{"compound": "isolated Hf atom on suspended pristine graphene", "system": "adsorbed state, relaxed", "method": "r²SCAN+rVV10", "remark": "this method missed its lab check", "distance from the sheet's mid-plane [angstrom]": 2.01}
{"compound": "gas-phase reaction VOBr3 → VOBr2 + Br", "method": "PBE0-D3(BJ)", "V-Br bond distance to the departing ligand in the reactant complex [angstrom]": 2.276, "total WMBO to the leaving ligand": 1.02, "relaxed bond force constant k_relaxed for the bond that dissociates [N/m]": 233, "total Bader charge of the departing ligand in the reactant complex [e]": -0.42, "bond snapping energy (electronic, unrelaxed fragments) [kJ mol⁻¹]": 290}
{"compound": "tetragonal P42/nmc Hf0.5Zr0.5O2 with Ti substituting 12.5% of the cations", "system": "fully relaxed, single Hf14Zr14Ti4O64 SQS", "method": "DFT (PBEsol)", "remark": "not checked against measurements; the tetragonal cell is distorted, and is tetragonal only on average", "shortest axis of the pseudocubic unit cell [angstrom]": 5.039, "length of the middle pseudocubic axis [angstrom]": 5.042, "longest pseudocubic lattice parameter [angstrom]": 5.212}
{"compound": "the reaction SiH4* + Br* → SiH3* + HBr* on Si-terminated TaSi2(10-12)", "method": "harmonic transition-state theory on optB88-vdW//rev-vdW-DF2", "remark": "the same calculation in rev-vdW-DF2 missed its lab check on barriers; only an estimate, as no saddle converged", "log10 of the forward rate constant in s⁻¹ at 200 °C, per site at unit coverages": -2.1, "log10 of the forward rate constant in s⁻¹ at 300 °C, per site at unit coverages": 0.7, "log10 of the forward rate constant in s⁻¹ at 400 °C, per site at unit coverages": 2.7, "log10(k_rev/s⁻¹) at 300 °C, per site at unit coverages": 7.9}
{"compound": "B-doped wurtzite AlN with B on 6.25% of cation sites", "system": "single-domain, fully relaxed Al45B3N48 supercell, one special quasi-random structure", "method": "DFT (PBEsol)", "remark": "the same calculation in r2SCAN+rVV10 missed its lab check", "piezoelectric coefficient d33 [pm/V]": 5.6, "piezoelectric coefficient d31 [pm/V]": -2.3, "piezoelectric coefficient d15 [pm/V]": -2.6, "d33,f (clamped film, along c) [pm/V]": 4.17}
{"compound": "gas-phase dissociative ionization e⁻ + AlH2(hmds) → AlH(hmds) + H⁺ + 2 e⁻", "system": "hmds: bis(trimethylsilyl)amido", "method": "B2GP-PLYP-D3(BJ)//ωB97X-D3(BJ)", "remark": "not checked against measurements", "thermochemical threshold Eth(0 K) [eV]": 17.10}
{"compound": "low quartz (silicon dioxide)", "system": "gold substituting for silicon, charge +1, spin 1, about C1 symmetry, nucleus: O with 2 Si at 1.60 to 1.62 Å, 4.21 Å from the atom with the most spin", "method": "r²SCAN on HSE06 geometries", "¹⁷O nuclear quadrupole coupling e²Qq/h [MHz]": -4.51, "local spin population from Voronoi analysis [electrons]": 0.049}
{"compound": "an O vacancy with added F near the interface of SiO2 on Si0.75Ge0.25(001) strained to Si", "system": "1.8 Å into the amorphous SiO2 from interface 1", "method": "TASK", "remark": "one site in one model; its depth differs with its charge; the same calculation in HSE06 missed its lab check", "thermodynamic charge-state transition energy (+1/0) from the valence band top of Si0.75Ge0.25 [eV]": 0.26}
{"compound": "cubic dysprosium(III) oxide", "system": "gallium substituting for dysprosium, substitutional site 8a, coordination number 6 with O ligands, mean bond length at the site 2.28 Å", "method": "hybrid DFT (HSE06)", "remark": "the host's gap may be too narrow; 4f levels left out", "transition level (0/-2) above Ev [eV]": 4.85, "transition level (0/-2) below Ec [eV]": 0.63}
{"compound": "aqueous Ge(OH)3-OGe(OH)3 + F⁻ reaction (Ge–O cleavage, GeO2 cluster model)", "system": "associative pathway, 3 additional explicit waters, etchant concentration 1 mol/L", "method": "B3LYP-D4/C-PCM", "remark": "this method missed its lab check", "Gibbs free energy at 25 °C of the upper point relative to the lower point (points taken from the ωB97M-V barrier) [kJ mol⁻¹]": 51.1}
{"compound": "HfZrO4", "space_group": "Pc", "system": "interstitial H, polar orthorhombic phase, Hf and Zr in alternate (001) planes, charge -1, C1 symmetry, local vibrational mode: the 2nd highest of 3", "method": "HSE06 at r²SCAN's lattice", "harmonic vibrational frequency (96-site supercell, single k-point) [cm^-1]": 1319}
{"compound": "cerium(IV) oxide (CeO2)", "space_group": "Fm-3m, no. 225", "system": "cubic fluorite phase, [111] tensile loading, zero lateral and shear stresses", "method": "HSE06 on r²SCAN geometries", "remark": "on a coarse k-mesh that may miss the band edges", "Eg at the highest stress reached with r2SCAN [eV]": 3.63}
{"compound": "single gas-phase pair of neutral Rh and Hf atoms", "system": "unrestricted formalism, lowest electronic state obtained", "method": "scalar-relativistic r²SCAN", "expectation value of S² at a separation of 1.4 Å": 0.76, "expectation value of S² at a separation of 1.5 Å": 0.76, "expectation value of S² at a separation of 1.6 Å": 0.76, "expectation value of S² at a separation of 1.8 Å": 0.76, "expectation value of S² at a separation of 2 Å": 0.77}
{"compound": "MgCl2(10-14) surface", "system": "reaction Mg(NMe3)2* + 2 Cl* → Mg vacancy + MgCl2(NMe3)2(g) at a top Mg atom (originally bonded to 5 Cl), 1.56 nm² surface cell", "method": "HSE06-D3(BJ)//r²SCAN+rVV10", "remark": "not checked against measurements; a state may be metastable", "ΔE_des of the etch product [eV]": 2.18}
{"compound": "layered hexagonal AlN co-doped with 4.17 cat% Sr and 4.17 cat% Sn, held flat", "system": "fully relaxed, single Al44Sr2Sn2N48 SQS", "method": "r²SCAN+rVV10", "effective coordination number of nitrogen": 4.3, "average bond length of N [angstrom]": 1.957}
{"compound": "gaseous PMe2(NEt2)", "method": "PBE0-D3(BJ)", "d_P-C (central atom-ligand bond) [angstrom]": 1.837, "d_P-N (central atom-ligand bond) [angstrom]": 1.694, "IAO charge on the central P [e]": 0.70, "Bader charge of the central P atom [e]": 1.78}
{"compound": "reaction Rh(chd)* → Rh* + chd* on Rh(111)", "system": "chd: 1,3-cyclohexadiene", "method": "rev-vdW-DF2", "remark": "DFT didn't follow the whole path", "length of the breaking Rh-C bond in the transition state [angstrom]": 2.09, "imaginary frequency of the transition state (magnitude, rigid slab) [cm^-1]": 58, "net adsorbate charge at the transition state from Bader analysis [e]": 0.18, "ZPE correction to the forward barrier [eV]": -0.07}
{"compound": "pristine (100) surface of TiN", "system": "reaction Hf(NMe2)4 → Hf(NMe2)3* + NMe2* (Hf(NMe2)4 = tetrakis(dimethylamido)hafnium), 1.16 nm² supercell", "method": "optB88-vdW//r²SCAN+rVV10", "remark": "not checked against measurements", "ΔE_rxn (separated reactants → adsorbed products) [eV]": -2.18}
{"compound": "gas-phase reaction Al(CH3CH(CH2)CH3)2(Me-amd) → Al(CH3CH(CH2)CH2)(Me-amd) + CH3CH(CH3)CH3", "system": "Me-amd: N,N'-dimethylacetamidinate", "method": "RPBE//PBE0-D3(BJ)", "remark": "the same calculation in ωB97M-V missed its lab check on main-group barriers", "one-step enthalpy of activation, 298 K [kJ mol⁻¹]": 216.3}
{"compound": "interstitial F in amorphous InGaZnO4", "system": "at a site where it rests at charge -1 as a fluoride ion, with F bonded to Ga at 1.93 Å, In at 2.13 Å, Fermi level at the conduction band minimum, against ½F2", "method": "HISS", "remark": "a learned potential made the glass; not checked against measurements; one site in one model", "E_form, charge state -1 [eV]": -4.06}
{"compound": "an adlayer of atomic F on Al/Rh-terminated RhAl(110)", "system": "1.01 nm² cell", "method": "rev-vdW-DF2", "remark": "not checked against measurements; the surface itself rearranges", "mean energy of formation per adsorbate from F2(g) at 9.9 per nm² [eV]": -3.56}
{"compound": "dissociative (e,2e) reaction of gas-phase YOBr leading to neutral YBr and the O⁺ ion", "method": "PBE0-D3(BJ)//ωB97X-D3(BJ)", "remark": "not checked against measurements", "thermochemical threshold Eth(0 K) [eV]": 20.59}
{"compound": "formation of SiCl* and iPr-amd* from SiClN(C(CH3)(NCH(CH3)2))(CH(CH3)2)* on the NiSi(111) surface terminated by Ni and Si atoms", "system": "iPr-amd: N,N'-diisopropylacetamidinate", "method": "harmonic transition-state theory on RPBE//rev-vdW-DF2", "remark": "the surface itself rearranges", "base-10 logarithm of the forward reaction rate constant in s⁻¹ at 200 °C": 6.3, "base-10 logarithm of the forward reaction rate constant in s⁻¹ at 300 °C": 7.7, "base-10 logarithm of the forward reaction rate constant in s⁻¹ at 400 °C": 8.7}
{"compound": "TaF5 adsorbed on bare Ge(100), with buckled dimers (p(2×2))", "system": "coverage 0.78 per nm², intact", "method": "HSE06-D3//r²SCAN+rVV10", "remark": "the same calculation in r2SCAN+rVV10 missed its lab check; counts from the monomer, though the vapour can be largely dimers", "adsorption energy, negative when adsorption is favourable [eV]": -1.11}